DFT results

- C8H22MnSi2 in P-1: r2SCAN+SOC orbital moments (spins along [−0.10 0.18 1], Mn) 0.003 μB, orbital moments (spins along [0.09 1 0.13], Mn) 0.003 μB
- rhombohedral Co9HfSc2 in R-3m: r2SCAN+SOC orbital moments (spins along c, Sc) -0.019 μB, orbital moments (spins along c, Hf) -0.038 μB, orbital moments (spins along a, Sc) -0.016 μB, orbital moments (spins along a, Hf) -0.041 μB
- hexagonal CrNi6Rh in P-6m2: r2SCAN+SOC orbital moments (spins along c, Cr) -0.002 μB, orbital moments (spins along c, Rh) 0.069 μB, orbital moments (spins along a, Cr) -0.003 μB, orbital moments (spins along a, Rh) 0.073 μB
- rhombohedral Fe17N3Y2 in R-3m: r2SCAN+SOC orbital moments (spins along c, Y) -0.010 μB, orbital moments (spins along a, Y) -0.008 μB, orbital moments (spins along a, N) 0.004 μB
- tetragonal Al4Co3Ru in P4/mmm: r2SCAN+SOC orbital moments (spins along a, Ru) 0.008 μB, orbital moments (spins along b, Ru) 0.010 μB
- monoclinic Ag4MnS6Sb2 in P21/c: r2SCAN+SOC orbital moments (spins along [401], Mn) 0.005 μB, orbital moments (spins along b, Mn) 0.005 μB
- tetragonal NaGdRe4O16·4H2O in P-4n2: r2SCAN+SOC orbital moments (spins along c, Gd) 0.013 μB, orbital moments (spins along a, Gd) 0.013 μB
- MgCrON in P4/mmm: r2SCAN+SOC orbital moments (spins along a, Cr) -0.023 μB
- tetragonal CrFe3Rh12 in P4/mmm: r2SCAN+SOC orbital moments (spins along c, Cr) 0.010 μB, orbital moments (spins along a, Cr) 0.004 μB
- tetragonal Gd2MgO2Se2 in P42/nmc: r2SCAN+SOC orbital moments (spins along c, Gd) 0.018 μB, orbital moments (spins along a, Gd) 0.015 μB
- monoclinic MnRhS4Ti in Cm: r2SCAN+SOC orbital moments (spins along [−0.56 0 1], Mn) 0.006 μB, orbital moments (spins along [−0.56 0 1], Rh) 0.020 μB, orbital moments (spins along [−0.56 0 1], Ti) 0.000 μB, orbital moments (spins along b, Mn) 0.003 μB, orbital moments (spins along b, Rh) 0.022 μB
- cubic Mg3MnSe4 in P-43m: r2SCAN+SOC orbital moments (spins along a, Mn) 0.011 μB, orbital moments (spins along b, Mn) 0.011 μB
- monoclinic CrMg2O6Sb in P21/m: r2SCAN+SOC orbital moments (spins along [1 0 −0.45], Cr) -0.024 μB
- rhombohedral Al4FeNi2 in R-3m: r2SCAN+SOC orbital moments (spins along [0.50 1 0.25], Fe) 0.047 μB, orbital moments (spins along [0.50 1 0.25], Ni) 0.002 μB, orbital moments (spins along a, Fe) 0.045 μB
- Mn6Ga2CN in Fm-3m: r2SCAN+SOC orbital moments (spins along c, Mn) 0.011 μB, orbital moments (spins along a, Mn) 0.008 μB
- monoclinic Co2NiPd6 in C2/m: r2SCAN+SOC orbital moments (spins along [−0.19 0 1], Co) 0.079 μB, orbital moments (spins along [−0.19 0 1], Ni) 0.064 μB